DFT results

DFT (PBEsol) predicts that W2Mo2SeSTe6 (Pm) (remark: doubtful: it includes the strain energy of another functional's geometry) has an energy of mixing ΔE_mix (reference states: WMoSeTe3 and WMoSTe3, both in space group Pm) of -2.575 meV per atom.